Calculated properties

Calculations on Ni3Ti-type ZrPd₃(0001) (11.5 Å slab) with EAM (force field) yield a surface energy of 1.58 J/m². With MACE-MPA-0 (machine-learned potential), we obtain for tetragonal Hf₄NbZn₅(101) in P4/mmm (13.0 Å slab) a surface energy of 1.77 J/m². Calculations on C40 titanium disilicide(0001) (10.9 Å slab) with HSE06 hybrid DFT (remark: doubtful: it includes the strain energy of another functional's geometry) yield a surface energy of 2.03 J/m². With HSE06 hybrid DFT, we obtain for tetragonal ordered Hf₀.₅Zr₂.₅In₂(110) in P4/mmm (4.4 Å slab) (remark: doubtful: it includes the strain energy of another functional's geometry) a surface energy of 1.48 J/m². Calculations on orthorhombic InGa₄PAs₄(010) in Imm2 (8.1 Å slab) with r2SCAN meta-GGA yield a surface energy of 0.69 J/m². Calculations on triclinic BaSn₂Te₃(010) in P1̄ (7.0 Å slab) with DFT (PBEsol) yield a surface energy of 0.46 J/m². Calculations on tetragonal CeTiGe(100) in P4/nmm (4.0 Å slab) with CHGNet 0.3.0 (machine-learned potential) yield a surface energy of 1.10 J/m². Calculations on orthorhombic TaIr₅(010) in Cmmm (17.4 Å slab) with PET-OMat-S (machine-learned potential) yield a surface energy of 2.44 J/m².